Simulation summary

r2SCAN gives Ti<sub>2</sub>IrN (R-3m) an electric field gradient (EFG) V<sub>zz</sub> at iridium nuclei of -16.8 ×10²¹ V/m² and a (V<sub>xx</sub> − V<sub>yy</sub>)/V<sub>zz</sub> at the Ir site of 0.00.
r2SCAN gives DyCoSi (Pnma) (remark: The state that began with all its spins parallel has moments of quite other sizes, and lies 31 meV per spin above this order in r2SCAN, which is far less than in the model. So its spins don't follow the model, and none of these values can be relied on) a lowest magnon velocity of 23 km/s.
r²SCAN with HSE06 band edges gives Pb substituting for Bi in Bi<sub>2</sub>Ge<sub>3</sub>O<sub>9</sub> (P6<sub>3</sub>/m) (in the growth regime where the defect forms most readily) a formation energy with the Fermi level at midgap of 0.31 eV.
r²SCAN with HSE06 band edges gives Re substituting for Ta in B-ditantalum pentoxide a full width at half maximum of the emission band at 300 K for hole capture at charge +1 of 0.66 eV.